{"compound": "thermal ALD recipe for Mo3Si on silicon-terminated Mo3Si(110) with the dosing order Mo(N(CH3)2)4–SiH4–H2", "system": "doses: 10 Pa for 2 s then 100 Pa for 10 s then 100 Pa for 10 s, with 5 s purges", "method": "a mean-field microkinetic model on rev-vdW-DF2 (worse than guessing on published processes)", "remark": "this model missed its lab check; growth from the precursor alone may be false; the model has no sink for the precursor's carbon, so any that stays limits growth; saturation is unsure, as dense layers rebuild the surface; self-limited growth, off the film's composition; the precursor alone deposits more if its residues can form a compound", "net Si deposition per ALD cycle at 400 °C [atoms/nm²]": 10}